First-principles data

Ga6W7(PO4)6Te14 (P3) by r2SCAN with spin-orbit coupling -> band gap with spin-orbit coupling in r2SCAN 1.05 eV